Simulation summary

Calculations on an O atom (bonded to 1 In, 1 Ga and 1 Zn at 1.83 to 2.08 Å) in amorphous InGaZnO4 of low density (5.24 g/cm³) (defect-free, quenched sample 1) with LAK on r²SCAN geometries (remark: such values missed their lab check; a learned potential made the glass) yield a ¹⁷O C_Q of 4.54 MHz.